{"compound": "CuAl3P2Te2", "space_group": "P-4m2", "method": "PBEsol, with HSE06's band energies", "p-type Seebeck coefficient magnitude predicted by that model for 10¹⁸ carriers/cm³ [μV/K]": 370, "hole density-of-states effective mass (HSE06 bands) [m₀]": 0.54}
{"compound": "Ag2CO3", "space_group": "P21/m", "method": "PBEsol, with HSE06's band energies", "p-type Seebeck coefficient magnitude predicted by that model for 10¹⁸ carriers/cm³ [μV/K]": 590, "hole density-of-states effective mass (HSE06 bands) [m₀]": 2.49}